Calculated properties

compound	symmetry	system	functional	remark	result
MeOH adsorbed on hydroxylated tetragonal SrTiO3(001), SrO-ended, with 3.3 OH that bridge two Sr and 3.3 lattice OH per nm²	-	molecular adsorption, coverage 0.83 nm⁻²	HSE06-D3//r2SCAN+rVV10	not checked against measurements; the real surface's reconstruction is left out; the surface is metastable, as it has a lower form	E<sub>slab</sub>+ads − E<sub>slab</sub> − E<sub>ads</sub>,free -1.04 eV
amorphous oxide of Ga and Zn in the atomic ratio 1:5	-	Zn atom (with a share of the trapped electrons; neighbours O at 1.94, 2.07 and 2.16 Å; nearest metal Zn at 2.45 Å; 4.13 Å from the defect) at interstitial H (charge -1; as a hydroxyl; nearest metals Zn at 2.5 Å, Zn at 2.6 Å, Zn at 2.7 Å, Zn at 2.8 Å and Zn at 2.9 Å)	HSE06 on r2SCAN geometries	such values missed their lab check; a learned potential made the glass; metals trap two of the electrons, and in HSE06 such forms are almost never as stable as charge +1; includes a lasting rearrangement of the glass; the sign means little, as η is near 1	⁶⁷Zn C_Q -22.9 MHz; electric field gradient asymmetry parameter 0.90
wurtzite GaN	P6<sub>3</sub>mc	Fe-on-Ga substitution neighboring a B-on-Ga substitution (FeGa–BGa), total magnetic moment 4 μB for q = +1 and 5 μB for q = 0	DD-r2SCAN	may be a broken-symmetry spin state; such values missed their lab check	effective phonon energy ħΩ in charge state +1, along the +1/0 configuration coordinate 36 meV; E<sub>rel</sub> (q = 0, from the q = +1 geometry) 1.09 eV; HR factor, q = 0, starting at the q = +1 geometry 18; effective phonon energy ħΩ in charge state 0, along the +1/0 configuration coordinate 58 meV; emission FWHM at 0 K for electron capture in charge state +1 0.33 eV
a-SiO<sub>2</sub> with 4.1 F atoms/nm²	-	etch step (*O)2SiF2 + ClF3(g) → (*O)SiF3 + *OClF2 (ClF3 breaking the Si-O back bond), cleavage of the 1.61 Å bond of the Si initially coordinated by F at 1.56 and 1.58 Å and O at 1.60 and 1.61 Å, cell area 1.45 nm²	HSE06-D3(BJ)//r2SCAN+rVV10	not checked against measurements; one patch of a glass that a learned potential made; one site of one small amorphous model; other bonds change too; the surface is metastable, as it has a lower form	ΔE<sub>rxn</sub> (separated reactants → product, best site found) -0.49 eV
gaseous NCl2Br	-	name: bromodichloroamine	binary-encounter-Bethe (BEB) theory on Hartree-Fock orbitals with an ωB97M-V threshold	this method missed its lab check	peak total electron-impact ionisation cross-section 11.4 Å²
Ru(0001), with a quarter layer of O in hcp hollows (2×2)	-	O atom (in a molecule with no bond to the surface; bonded to C and Si) of intact adsorbed SiMe3(OMe), coverage 0.99 per nm²	RPBE ΔSCF on r2SCAN+rVV10 geometries	not checked against measurements	core-level O 1s binding-energy shift (relative to O bonded to C and Si in gaseous SiMe3(OMe), after adding the adsorbate-free surface's work function) -0.53 eV
amorphous oxide of In and Ga in the atomic ratio 3:1	-	O atom (of a hydroxyl; neighbours Ga at 1.95 Å (which has 6 O), In at 2.18 Å (6 O); H at 0.984 Å; 0.98 Å from the defect) at two interstitial H from a split H2 (charge 0; as one H on metal and a hydroxyl; the metals nearest to either H are In at 1.9 Å, In at 2.4 Å, Ga at 2.4 Å, In at 2.5 Å and In at 2.9 Å)	HSE06 on r2SCAN geometries	such values missed their lab check; a learned potential made the glass	electric quadrupole coupling constant C_Q of the O-17 nucleus 6.33 MHz; electric field gradient asymmetry parameter 0.67
monoclinic HfO<sub>2</sub>	-	Sn-on-Hf substitution neighboring a Ba-on-Hf substitution (SnHf–BaHf), ground-state configuration in each charge state	DD-r2SCAN	not checked against measurements	relaxation volume in charge state -2 with the Fermi level at the valence band maximum 22.4 Å^3; relaxation volume in charge state -2 with the Fermi level at the conduction band minimum 19.9 Å^3; gradient of formation energy against tensile biaxial strain, (001) plane, charge -2, p-type limit (E<sub>F</sub> at VBM) -395 meV/%; rate of change of formation energy with axial tensile strain, stress applied along [100] only, charge -2, electron chemical potential at the valence band maximum -218 meV/%
B1 MgO	-	Pt interstitial (Pt<sub>i</sub>), ground-state configuration along the migration path	PBEsol	not checked against measurements	min eig(P<sub>ij</sub>), elastic dipole tensor, q = +2, E<sub>F</sub> − E<sub>VBM</sub> = 0 (positive for expansion) 15.5 eV; second-largest principal value of the elastic dipole tensor P<sub>ij</sub> at q = +2 with the Fermi level at the valence band edge (positive sign for expansion) 41.5 eV; P<sub>max</sub>(q = +2, E<sub>F</sub> = E<sub>VBM</sub>), largest eigenvalue of the elastic dipole tensor (positive = expansion) 47.9 eV
c-BN	-	Pd-on-B substitution (PdB)	HSE06	less sure for a partly filled d or f shell; the host's gap may be too narrow	(−/2−) level relative to the valence band maximum 4.51 eV; (−/2−) level's depth below the conduction band minimum 1.28 eV
2H-MoS2	P63/mmc	Cl on S's site next to Nb on Mo's site, 2H polytype, at the measured lattice, charge 0, atom: Nb with 5 S at 2.43 to 2.44 Å and 1 Cl at 2.50 Å, part of the defect	r2SCAN ΔSCF	such values missed their lab check, which had only other elements	Nb 3d core-level binding energy shift relative to substitutional Nb on the Mo site in charge state -1 0.65 eV; initial-state contribution to the Nb 3d core-level shift relative to substitutional Nb on the Mo site in charge state -1 0.68 eV; final-state contribution to the Nb 3d core-level shift relative to Nb on the Mo site in charge state -1 -0.03 eV
the reaction SiH3N(CH3)2* → SiH2N(CH3)2* + H* on Ni/Si-terminated NiSi(111) precovered with 3.5 N(CH3)2 per nm²	-	1.16 nm² cell	harmonic transition-state theory on RPBE//rev-vdW-DF2	an adsorbed state may be short-lived; the barrier may be far too high, as the path may not begin at the reactant's lowest pose; getting through the layer probably has a higher barrier; may be too fast, as any rise to the separated fragments isn't counted; the reactant is unbound in this method, so this means little	log10 of the forward rate constant in s⁻¹ at 200 °C -3.6; log10 of the forward rate constant in s⁻¹ at 300 °C -1.1; log10 of the forward rate constant in s⁻¹ at 400 °C 0.7